| Formula | Space group | Case | Theory | Remark | DOS within ~0.2 eV of EF [states/eV per atom] |
|---|---|---|---|---|---|
| Ge2SbGaTe5 | P3m1, No. 156 | (0001)-plane biaxial strain: +1.2% | RPBE | doubtful | 0.220 |